{"formula": "BaIn2Sn6 intermetallic", "sg": "Immm", "xc": "DFT-r2SCAN", "interband ε2 (0.5 eV)": 91, "interband ε2 (0.75 eV)": 53, "interband ε2 (1 eV)": 37, "interband ε2 (1.25 eV)": 31, "interband ε2 (1.5 eV)": 33, "interband ε2 (2 eV)": 28}
{"formula": "LaSbO", "sg": "I4/mmm", "xc": "DFT-r2SCAN", "interband ε2 (0.5 eV)": 5.1, "interband ε2 (0.75 eV)": 5.8, "interband ε2 (1 eV)": 13, "interband ε2 (1.25 eV)": 6.7, "interband ε2 (1.5 eV)": 3.0, "interband ε2 (2 eV)": 1.4}